Calculated properties

* non-crystalline In-Zn oxide of metal composition In:Zn = 2:1, O atom (bonded to 2 In and 2 Zn; 2.98 Å from the defect) at interstitial H (charge -1; as a hydroxyl; nearest metals Zn at 2.3 Å, In at 2.5 Å, In at 2.7 Å, In at 2.8 Å and In at 2.9 Å): LAK on r2SCAN geometries (remark: such values missed their lab check; a learned potential made the glass; it may ionize in a larger cell; metals trap two of the electrons, and in HSE06 such forms are almost never as stable as charge +1) quadrupole coupling C_Q of ¹⁷O -1.38 MHz
* non-crystalline Ga-Zn oxide of metal composition Ga:Zn = 2:1, O atom (bonded to 1 Ga and 3 Zn at 1.84 to 2.18 Å), undefected host, quenched structure no. 6: HSE06 on r2SCAN geometries (remark: such values missed their lab check; a learned potential made the glass) quadrupole coupling C_Q of ¹⁷O -2.56 MHz
* a-InGaZnO (In:Ga:Zn = 1:3:6), O atom (bonded to 2 Ga and 1 Zn; 3.73 Å from the defect) at interstitial H (charge -1; as H on metal; nearest metals Zn at 1.6 Å, Zn at 1.7 Å, Zn at 2.8 Å, Zn at 2.8 Å and Ga at 2.9 Å): r2SCAN (remark: such values missed their lab check; a learned potential made the glass; usually not the lowest form at this charge; includes a lasting rearrangement of the glass) quadrupole coupling C_Q of ¹⁷O 6.01 MHz, field-gradient asymmetry η 0.26
* amorphous In-Ga-Zn oxide (In:Ga:Zn = 4:1:1), O atom (bonded to 1 In, 1 Ga and 1 Zn at 1.83 to 2.06 Å), defect-free, quenched sample 7: r2SCAN (remark: such values missed their lab check; a learned potential made the glass) quadrupole coupling C_Q of ¹⁷O 5.22 MHz, field-gradient asymmetry η 0.41
* non-crystalline In-Zn oxide of metal composition In:Zn = 5:1, O atom (bonded to 4 In; 3.37 Å from the defect) at an O vacancy holding two H (charge +2; as one H on metal and a hydroxyl; the missing O was bonded to 2 In and 1 Zn; nearest metals Zn at 1.9 Å, In at 2.3 Å, In at 2.5 Å, Zn at 2.7 Å and In at 3.4 Å): r2SCAN (remark: such values missed their lab check; a learned potential made the glass) quadrupole coupling C_Q of ¹⁷O -3.72 MHz, field-gradient asymmetry η 0.39
* a-InGaZnO (In:Ga:Zn = 2:3:1), O atom (bonded to 2 In and 1 Ga; 2.93 Å from the defect) at an O vacancy with one H 3.0 Å away (charge -1; as H on metal; the missing O was bonded to 2 Ga and 1 Zn; the metals nearest to the vacant site are Zn at 1.8 Å, In at 2.0 Å, In at 2.5 Å, Ga at 3.3 Å and Ga at 3.5 Å): HSE06 on r2SCAN geometries (remark: such values missed their lab check; a learned potential made the glass; metals trap two of the electrons, and in HSE06 such forms are almost never as stable as charge +1; includes a lasting rearrangement of the glass) quadrupole coupling C_Q of ¹⁷O 4.72 MHz
* non-crystalline Ga-Zn oxide of metal composition Ga:Zn = 1:1, O atom (of a hydroxyl; neighbours Ga at 1.86 Å (which has 4 O), Zn at 2.16 Å (4 O), Zn at 2.20 Å (4 O); H at 1.046 Å; 1.05 Å from the defect) at interstitial H (charge -1; as a hydroxyl; nearest metals Ga at 2.3 Å, Zn at 2.4 Å, Zn at 2.6 Å, Zn at 2.7 Å and Zn at 2.9 Å): HSE06 on r2SCAN geometries (remark: such values missed their lab check; a learned potential made the glass; metals trap two of the electrons; the sign means little, as η is near 1) quadrupole coupling C_Q of ¹⁷O 3.82 MHz, field-gradient asymmetry η 0.75
* amorphous In-Ga oxide (In:Ga = 1:1), O atom (bonded to 2 In and 1 Ga at 1.91 to 2.13 Å), defect-free, quenched sample 5: r2SCAN (remark: such values missed their lab check; a learned potential made the glass) quadrupole coupling C_Q of ¹⁷O 5.97 MHz, field-gradient asymmetry η 0.16